First-principles data

Crystal & Symmetry & Case & Functional & Result \\
\hline
Cu4AgYO8 & I-4 & temperature: 300 & Boltzmann equation in r2SCAN & mean lattice thermal conductivity at 300 K by the Boltzmann equation in r2SCAN 6.92 W/(m K); lattice thermal conductivity in its worst direction at 300 K by the Boltzmann equation in r2SCAN 5.97 W/(m K); ratio of the best direction's lattice thermal conductivity to the worst's at 300 K by the Boltzmann equation in r2SCAN 1.47; mean width of the phonons, as a share of their frequency, at 300 K by the Boltzmann equation in r2SCAN 1.45 %; share of the lattice thermal conductivity that is tunnelling between modes at 300 K by the Boltzmann equation in r2SCAN 4.54 % \\
Cd4AgP11 & F-43m & - & r2SCAN+rVV10 & magnetic moment 0.00 μB per atom \\
Ti8Sc6ZnMgN16 & Pmm2 & - & DFT (r2SCAN) & width of the hyperbolic range of photon energy 0.00 eV; chroma C* 9; lightness L* 55; redness a* -4; yellowness b* -8; least plasma energy over polarisations 3.52 eV \\
WBa2O5 & Pnma & temperature: 300 & Boltzmann equation in PET-MAD, on a structure that the potential relaxed and DFT didn't & share of the heat-carrying phonons' scattering that is by four-phonon collisions at 300 K by the Boltzmann equation in a learned potential 7.0 %; free path beyond which half of the heat is carried at 300 K by the Boltzmann equation in a learned potential 6.1 nm; lattice thermal conductivity along a at 300 K by the Boltzmann equation in a learned potential 1.48 W/(m K); lattice thermal conductivity along b at 300 K by the Boltzmann equation in a learned potential 2.36 W/(m K); lattice thermal conductivity along c at 300 K by the Boltzmann equation in a learned potential 1.25 W/(m K) \\
CsHg2F6 & Fm-3m & - & DFT (r2SCAN) & volume 19.3 Å³ per atom \\
InNiSr4 & P-1 & wavelength: 633, thickness: 10 & r2SCAN, from the optical spectrum & plasma energy of the free electrons 1.09 eV \\
beta-PtI2 & P21/c & - & Boltzmann equation in r2SCAN+rVV10 & share of the lattice thermal conductivity that is tunnelling between modes at 300 K by the Boltzmann equation in r2SCAN 2.63 %; ratio of the best direction's lattice thermal conductivity to the worst's at 300 K by the Boltzmann equation in r2SCAN 2.31; lattice thermal conductivity in its worst direction at 300 K by the Boltzmann equation in r2SCAN 0.86 W/(m K); mean width of the phonons, as a share of their frequency, at 300 K by the Boltzmann equation in r2SCAN 1.18 %; mean lattice thermal conductivity at 300 K by the Boltzmann equation in r2SCAN 1.42 W/(m K) \\
ZrNb2W & Fm-3m & (100) surface & DFT (PBEsol) & surface energy 2.52 J/m² \\
Cd3Cu3Ag3Sb4S12 & R3 & - & hybrid DFT (HSE06) & calculated band gap 1.58 eV \\
NiPtRh2O6 & R3 & (0001) surface & r2SCAN+U & surface energy 1.42 J/m² \\
cesium dibromoiodide & P63/mmc & - & HSE06+D3 & formation energy -1.02 eV per atom \\
Zn2AuInTe4 & I-42m & (101) surface & r2SCAN+rVV10 & surface energy 0.42 J/m² \\
Nb2InO4F2 & I41/amd & - & r2SCAN, from the Fermi surface & mean plasma frequency 1.64 eV \\
HgTe6 & C2 & temperature: 300, bands: hse06, carriers: holes, doping: 19 & strained cells' stresses (r2SCAN+rVV10) & longitudinal modulus, as AMSET was given it 43 GPa \\
ZrBiSrCs3Te3 & P21/c & - & DFT (r2SCAN) & density 4.39 g/cm³; energy above competing phases 113 meV/atom; cohesive energy 3.23 eV/atom \\
KAl3SnBiSb3 & P3m1 & - & DFT (r2SCAN) & bulk modulus 35 GPa \\